DFT results

compound & space group & system & method & remark & result \\
\hline
bare RuAl(110) surface & - & Cl atom (bonded to Ru of the surface) of intact adsorbed SOCl2, coverage = 1.00/nm2 & RPBE ΔSCF on r2SCAN+rVV10 geometries & its lab check passed, but had no case like this; partly dissociated, with a bond stretched by over 18%; at best metastable, as a reacted form is lower & Cl 2p3/2 XPS peak position on a Fermi-referenced binding-energy scale calibrated with one measured line 197.88 eV \\
asymmetric 53° grain boundary (12 -10 -2 3)/(-4 -6 10 13) in hcp Ru with interstitial O & - & MLIP stability rank 83/161 (rank 1 most stable), solute coverage 0.77 atoms/nm² & DFT-r2SCAN & - & minimum O-Ru distance 1.96 angstrom; QTAIM (Bader) atomic charge of the O solute -0.97 e; V_Voronoi(O solute) 10.5 Å^3 \\
the reaction Co(Me-amd)2* → Co(Me-amd)* + Me-amd* on Si-terminated CoSi2(111) & - & Me-amd: N,N'-dimethylacetamidinate & r2SCAN+rVV10//rev-vdW-DF2 & this method puts whole depositions too far uphill; may be bound too weakly, as this method favours another spin & energy change of the surface reaction, each species adsorbed on its own -1.19 eV \\
otherwise H-passivated 4H-SiC(000-1) surface with bilayer-high steps & - & reaction SiH3CH3(g) → SiH2CH3* + H* (dissociative adsorption) at two neighbouring atoms of a step's edge (bare Si and bare Si), 2.62 nm² surface cell & transition-state theory on r2SCAN+rVV10 & this method missed its lab check on barriers; a barrierless path may exist; a spin crossing wasn't calculated; a structure isn't fully relaxed; its electronic state is in doubt & lg(r/s⁻¹) per free surface site, gas → TS, 1 Torr, 1100 °C 3.0; lg(r/s⁻¹) per free surface site, gas → TS, 1 Torr, 1350 °C 3.0; lg(r/s⁻¹) per free surface site, gas → TS, 1 Torr, 1600 °C 3.1 \\
single Ru adatom on a single pseudomorphic layer of Co on Cu(111) & - & - & DFT-PBEsol & not checked against measurements; the added element's arrangement is assumed & adatom migration barrier for hopping in the most favourable direction 0.085 eV \\
CH2CC(ads) on CoSi(100) with Co/Si termination & - & - & r2SCAN+rVV10//rev-vdW-DF2 & the same calculation in rev-vdW-DF2 missed its lab check; the slab's lower magnetic state isn't used & ΔE_f [CH4(g)/H2(g) reference] 4.55 eV \\
polar orthorhombic (Pca21) HfO2 with Ca on 6.25% of the cation sites and compensating vacancies on 3.12% of the O sites & - & (111) film at 0% biaxial strain, one quasi-random Hf30Ca2O62 cell, single domain, axis 1 the long one and 3 along the polarization as counted from fluorite & r2SCAN+rVV10 & not checked against measurements & second-order elastic constant C11 373 GPa; second-order elastic constant C22 380 GPa; second-order elastic constant C33 385 GPa; second-order elastic constant C23 128 GPa; second-order elastic constant C13 118 GPa; second-order elastic constant C12 148 GPa \\
wurtzite BeO & P63mc & hydrogen–vacancy defect pair (H(i)–V(Be)), charge -1, atom: O with 1 H at 1.00 Å and 3 Be at 1.68 Å, 1.0 Å from the defect & DFT-r2SCAN & - & QTAIM atomic charge of O in the ground state -1.61 e; Bader charge difference Δq of O (defective minus pristine crystal) 0.11 e \\
a free-standing (010) film of 5 cation layers cut from polar orthorhombic (Pca21) Hf0.5Zr0.5O2 & - & polar axis c, Hf and Zr in alternate planes, bare & one-shot HSE06 on r2SCAN+rVV10 orbitals and geometries & this method missed its lab check; the k-mesh can miss a band edge & bulk-referenced ionization potential on the side with the higher vacuum level 8.81 eV; E_vac − E_VBM(bulk) on the side with the lower vacuum level 8.50 eV \\
β-Si3N4 & P63/m & arsenic substitutional on silicon, total spin moment of 0 μB in the -1 charge state and 1 μB in the -2 charge state & DFT-r2SCAN & it has rearranged away from the named sites; one charge is never the lowest (negative U); the carrier changes its orbital on the way; from an extrapolated curve; such barriers missed their lab check, and real ones can be far lower & height of the crossing point above the initial-state minimum in the configuration coordinate diagram, electron capture at q = -1 0.12 eV \\
aqueous [VOF2(OH)(H2O)2] & - & distorted octahedral, singlet & ωB97M-V/SMD//B3LYP-D4 with no outer waters & - & V IAO atomic charge 1.55 e; mean IAO partial charge on the F ligands -0.55 e; IAO charge per coordinated H2O (avg.) 0.13 e; net IAO charge on coordinated hydroxide -0.30 e; intrinsic atomic orbital (IAO) partial charge of the oxo ligand -0.41 e; IAO partial charge of the most positively charged hydrogen atom 0.437 e \\
reaction of the H2PO4⁻ anion with SiF3–OSiH3 (model compound for SiO2) that cleaves the Si–O linkage in water & - & 3 extra explicit H2O, [etchant] = 1 M, associative pathway & ωB97M-V/SMD//B3LYP-D4 & this method missed its lab check; the change with temperature is unreliable & Gibbs energy of activation at 80 °C taken as the largest increase from the reactants or any preceding minimum 32.9 kJ mol⁻¹; log₁₀(k_TST/s⁻¹) per bond (80 °C, [etchant] = 1 M) 8.0; Gibbs energy of activation at 160 °C taken as the largest increase from the reactants or any preceding minimum 46.8 kJ mol⁻¹; log₁₀(k_TST/s⁻¹) per bond (160 °C, [etchant] = 1 M) 7.3 \\
one Bi atom on suspended single-layer 1H-WS2 with two vertically aligned S vacancies, one per face & - & adatom binding site, substrate supercell of 79 atoms & r2SCAN+rVV10 & - & E_HOMO vs. vacuum level on the side with the atom -5.47 eV; bottom empty electronic level, measured from the vacuum level on the side where the atom sits -5.09 eV \\
free-standing ZrO2 slab (parent phase: non-polar orthorhombic Pbcn, orientation: (011), cation layers: 8) & - & Miller indices referred to a 5.0 × 5.6 × 5.2 Å cell, 3 H2O adsorbed per 38 Å² surface cell on each side & r2SCAN+rVV10 & this method missed its lab check; the Pbcn crystal isn't quite a minimum & E_surf (mean of both faces, relative to the crystal and free H2O at 0 K) -0.14 J/m^2 \\
the Cu vacancy on Al/Cu-terminated D513 Cu2Al3(11-20) & - & ideal cut & DFT-r2SCAN & not checked against measurements; this ideal face wouldn't be stable in equilibrium & 300 °C effective formation energy referred to the bulk crystal at stoichiometry 0.48 eV \\
Al(110) surface carrying 1.1 adsorbed iodine atoms per nm², with no termination before adsorption & - & 0.90 nm² surface cell & rev-vdW-DF2//r2SCAN+rVV10 & r2SCAN+rVV10 missed its lab check on level shifts & Φ 4.38 eV; work function change relative to the unmodified surface 0.12 eV \\
amorphous indium gallium zinc oxide with an atomic ratio of In:Ga:Zn = 2:1:3 & - & O atom (bonded to 2 In and 1 Zn; to 3 In and 1 Zn without the defect; 3.04 Å from the defect) at an O vacancy holding one H (charge +1; as H on metal; the missing O was bonded to 1 In and 2 Zn; nearest metals Zn at 2.0 Å, Zn at 2.2 Å, In at 2.5 Å, Zn at 3.0 Å and In at 3.1 Å) & HSE06 on r2SCAN geometries & such values missed their lab check; a learned potential made the glass & oxygen-17 quadrupolar coupling C_Q 5.80 MHz \\
Lu3NiGa5 & P-62m & relaxed using the r2SCAN functional & PBEsol + Boltzmann transport with a constant mean free path & not checked against measurements & three-axis average of the transverse orbital MR at a field-mean free path product of 100 T nm 2.3 %; three-axis average of the transverse orbital MR at a field-mean free path product of 1000 T nm 68 %; orbital contribution to the longitudinal magnetoresistance at Bλ = 100 T nm, averaged over x, y and z 0.89 %; orbital contribution to the longitudinal magnetoresistance at Bλ = 1000 T nm, averaged over x, y and z 18 % \\
CH3NH2/t-WSi2(112) (Si-terminated) & - & - & optB88-vdW//rev-vdW-DF2 & the same calculation in rev-vdW-DF2 missed its lab check & adsorption energy E_ads (negative = bound) -1.27 eV; formation energy E_f with respect to gaseous CH4, NH3 and H2 -0.24 eV \\
amorphous In-Ga-Zn oxide (In:Ga:Zn = 5:1:3) & - & In atom (neighbours O at 2.09, 2.10, 2.13 and 2.25 Å; H at 1.87 Å; nearest metal Ga at 2.99 Å; 1.87 Å from the defect) at an O vacancy holding two H (charge +2; as one H on metal and a hydroxyl; the missing O was bonded to 3 In and 1 Zn; nearest metals In at 2.1 Å, In at 2.1 Å, In at 2.6 Å, Zn at 2.7 Å and In at 3.6 Å) & r2SCAN ΔSCF & not checked against measurements; a learned potential made the glass; includes a lasting rearrangement of the glass; without the cell's charged background, about 0.2 eV higher per unit of positive charge & In 3d BE shift vs. mean In BE of the defect-free film 0.33 eV \\
amorphous indium gallium zinc oxide with an atomic ratio of In:Ga:Zn = 1:4:1 & - & O atom (bonded to 2 Ga and 1 Zn; 3.14 Å from the defect) at an O vacancy holding two H (charge +2; as one H on metal and a hydroxyl; the missing O was bonded to 1 In and 2 Ga; nearest metals Ga at 1.6 Å, Ga at 2.0 Å, In at 2.6 Å, Ga at 3.2 Å and Ga at 3.3 Å) & DFT-r2SCAN & not checked against measurements; a learned potential made the glass; without the cell's charged background, about 0.2 eV higher per unit of positive charge; with the core hole its sign may differ & initial-state O 1s binding energy relative to the average for oxygen in the defect-free film -0.18 eV; O 1s binding energy shift in the initial-state approximation, relative to the same atom without the defect 0.09 eV \\
solid Ga(C4H11N)(Me)Cl2 (C4H11N has SMILES CC(C)(C)N) & - & molecular crystal, space group P212121, 4 formula units per primitive cell, hypothetical packing copied from the Al analogue & rev-vdW-DF2 & this method missed its lab check on differences between like compounds; probably too high, as the crystal has no thermal expansion or disorder & molar sublimation entropy Δ_subS_m(298 K, 1 bar) 216 J/(mol K) \\
dissociative electron attachment to gas-phase Ga(CF3) giving CF3⁻ and Ga & - & - & CCSD(T)//ωB97X-D3(BJ) & not checked against measurements & 0 K thermochemical threshold energy 1.04 eV \\
gas-phase reaction GaH2(NH2) → GaH(NH2) + H & - & - & r2SCAN-D4//PBE0-D3(BJ) & not checked against measurements & BDE at 298 K 333.1 kJ mol⁻¹ \\
amorphous indium gallium zinc oxide with an atomic ratio of In:Ga:Zn = 2:1:1 & - & O atom (bonded to 1 Ga and 3 Zn at 1.84 to 2.49 Å), quenched structure 3, no defects & LAK on r2SCAN geometries & such values missed their lab check; a learned potential made the glass & oxygen-17 quadrupolar coupling C_Q 4.06 MHz \\
NH3(ads) on clean Ti(0001) & - & adsorbed without dissociation, 0.84/nm² & RPBE & the same calculation in r2SCAN+rVV10 missed its lab check; the slab's magnetism is unchecked & adsorption energy (negative if bound) -0.66 eV \\
hydrogen-terminated (100) surface of Si0.5Ge0.5 (2×1 reconstruction, one H per dimer atom) & - & reaction Si-H* + AlMe3 → Si-AlMe2* + CH4 (ligand exchange on a hydrogen-ended surface), 1.22 nm² surface cell & RPBE//r2SCAN+rVV10 & not checked against measurements; one random arrangement of the alloy & activation energy from the adsorbed state 0.95 eV; E_TS − E(separated reactants) 1.19 eV; energy barrier of the reverse surface reaction, from adsorbed products 1.42 eV; overall activation energy, largest rise from any state to a later one, with desorption included 1.19 eV \\
free-standing (-101) slab of monoclinic (P21/c) HfO2 with 8 cation layers & - & H2O coverage of 3 per 35 Å² on each side & r2SCAN on r2SCAN+rVV10 geometries & the same calculation in r2SCAN+rVV10 missed its lab check & E_surf (mean of both faces, relative to the crystal and free H2O at 0 K) -0.30 J/m^2; binding energy per adsorbed H2O relative to the pristine film (negative for favorable binding) -1.386 eV \\
amorphous SiO2 with 4.1×10¹⁴ OH/cm² & - & reaction Mo(CO)6 → Mo(CO)5* + CO at a full inhibitor layer of methanesulfonic acid (bound by MeSO3H + OH* → CH3SO3* + H2O; 3.4 per nm²), less one molecule per cell,, 1.45 nm² periodic slab, gas held at 10 Pa & transition-state theory on ωB97M-V//r2SCAN+rVV10 & not checked against measurements; one patch of a glass that a learned potential made; the slab has a lower form; with estimated vibrations & log10(net TOF / s⁻¹) at 150 °C, without competing reactions -5.4; log10(net TOF / s⁻¹) at 250 °C, without competing reactions -4.2; log10(net TOF / s⁻¹) at 350 °C, without competing reactions -3.5 \\
reaction RhCp(CO)2* + O* → Rh(CO)2* + cyclo[CH(O)CHCHCHCH]* on Rh(111) precovered with 5.1 O per nm² & - & surface cell area 1.57 nm² & r2SCAN+rVV10//rev-vdW-DF2 & the same calculation in rev-vdW-DF2 missed its lab check on clean surfaces' barriers; the barrier may be too low, as DFT didn't follow the whole path; DFT didn't follow the whole path; the slab's lower magnetic state isn't used & E_act vs. separately adsorbed reactants 2.45 eV \\
InGaZnO4 (R3m) with [Hf_Ga] = 4.9×10²⁰ cm⁻³ (4% of all Ga sites) & - & crystal with separate Ga and Zn layers, neutral dopants in a periodic supercell, undoped r2SCAN lattice parameters, without SOC & DFT-r2SCAN & not checked against measurements & E_F − E_C (rigid-band approximation, undoped host at the same electron concentration) 0.788 eV; rigid-band density of states at the Fermi level of the undoped host at the same electron concentration 1.1e+21 per eV per cm³ \\
bare TiN(100) & - & reaction APTES → C9H22NO3Si* + H* (by N-H scission, with the H going to the surface's N; APTES = (3-aminopropyl)triethoxysilane), 1.16 nm² cell, gas at 10 Pa & transition-state theory on r2SCAN+rVV10 & this method missed its lab check on sticking probabilities; crowded by its periodic images; with estimated vibrations & log10 of the pre-exponential factor for the reaction from the adsorbed state in s⁻¹ at 250 °C 14.6; lg(k/s⁻¹) for the reaction starting from the adsorbed state, 250 °C 0.9 \\